Computed values

compound	symmetry	case	functional	combined contribution of all calcium atoms to the net spin magnetisation [electrons]	combined contribution of all gallium atoms to the net spin magnetisation [electrons]	combined contribution of all nitrogen atoms to the net spin magnetisation [electrons]	combined contribution of all scandium atoms to the net spin magnetisation [electrons]
wurtzite gallium nitride	P6<sub>3</sub>mc	Sc<sub>Ga</sub>–Ca<sub>Ga</sub> complex, 0 charge state, S = 1/2, symmetry close to C1	r2SCAN on HSE06 geometries	0.04	-0.03	0.99	0.00